First-principles data

GGA-PBEsol predicts that Co4 Ni1 Pd1 [Amm2, No. 38] has an a-axis length of 4.036 Å, a b lattice parameter of 2.540 Å, a c of 13.10 Å, a volumetric mass density of 9.909 g/cm³, an average nearest-neighbor distance of 2.444 Å and a shortest interatomic distance d_min of 2.397 Å.

r²SCAN gives the point defect S_N (site 3 of 4) in C3 Hf5 N4 Zr2 [Cm, No. 8] (substitution level 1/12) an a-axis length of 5.664 Å, a b lattice parameter of 3.271 Å, a c of 18.85 Å, a ⟨d⟩ from the doped site to its 6 NNs of 2.521 Å and a ΔV_atom/V_atom of 2.267 %.

r²SCAN predicts that Si substituting for Al in InAl2AsSb2 [Imm2] (1 in 18) has an a-axis length of 4.356 Å, a b lattice parameter of 12.96 Å, a c of 6.158 Å, a ⟨d⟩ from the doped site to its 4 NNs of 2.589 Å and a ΔV_atom/V_atom of 0.196 %.

r²SCAN predicts that the point defect Si_Al (next to 3 P and 1 Sb) in Al5 As1 P1 Sb3 [R3m, No. 160] (substitution level 1/20) has an a-axis length of 4.209 Å, a c of 51.25 Å, a ⟨d⟩ from the doped site to its 4 NNs of 2.529 Å and a ΔV_atom/V_atom of -0.072 %.

r2SCAN+D3(BJ) gives SnSSe [P63mc] an a-axis length of 3.745 Å and a c of 12.14 Å.

r2SCAN+D3(BJ) gives Pt3 S2 Se2 Te2 [P3m1, No. 156] an a-axis length of 3.782 Å and a c of 15.46 Å.

r²SCAN predicts that Pb substituting for Al (site 1 of 3) in Ca2MgAu3Al4 [C222] (1 in 12) has an a-axis length of 6.088 Å, a b lattice parameter of 6.092 Å, a c of 11.33 Å, a ⟨d⟩ from the doped site to its 4 NNs of 2.819 Å and a ΔV_atom/V_atom of 2.290 %.

GGA-PBEsol gives Nb5 Si3 [Fmmm, No. 69] an a-axis length of 9.255 Å, a b lattice parameter of 9.266 Å and a c of 11.80 Å.

r²SCAN predicts that Zr substituting for Hf in ScHf2N3 [P-3m1] (1 in 8) has an a-axis length of 3.198 Å, a c of 7.824 Å, a ⟨d⟩ from the doped site to its 6 NNs of 2.287 Å and a ΔV_atom/V_atom of 0.365 %.

r²SCAN gives Co2 Ni9 Rh1 [P4/mmm, No. 123] an a-axis length of 3.557 Å and a c of 10.38 Å.

r²SCAN predicts that Cu2 V1 [P6/mmm, No. 191] has an a-axis length of 4.152 Å, a c of 2.400 Å, a volumetric mass density of 8.251 g/cm³, an average nearest-neighbor distance of 2.398 Å and a shortest interatomic distance d_min of 2.397 Å.

r²SCAN gives the point defect Hf_V (8-fold site) in Ru5 V3 [Pbam, No. 55] (substitution level 1/12) an a-axis length of 5.236 Å, a b lattice parameter of 10.12 Å, a c of 4.131 Å, a ⟨d⟩ from the doped site to its 8 NNs of 2.611 Å and a ΔV_atom/V_atom of 1.723 %.

r²SCAN predicts that the point defect Cu_Zn in Ge1 H6 Zn1 [R-3, No. 148] (substitution level 1/4) has an a-axis length of 4.708 Å, a c of 11.70 Å, a ⟨d⟩ from the doped site to its 6 NNs of 1.649 Å and a ΔV_atom/V_atom of -7.076 %.

r²SCAN predicts that the point defect Ti_Nb (site 1 of 5) in Nb14 Pt1 V1 [P4/mmm, No. 123] (substitution level 1/28) has an a-axis length of 6.525 Å, a c of 6.536 Å, a ⟨d⟩ from the doped site to its 8 NNs of 2.825 Å and a ΔV_atom/V_atom of -0.299 %.

r²SCAN gives Au5 Pd5 Sr2 [Pmmm, No. 47] an a-axis length of 4.476 Å, a b lattice parameter of 5.539 Å and a c of 9.648 Å.

r²SCAN gives Ag1 Cu1 F6 K2 [I4/mmm, No. 139] an a-axis length of 5.883 Å and a c of 8.320 Å.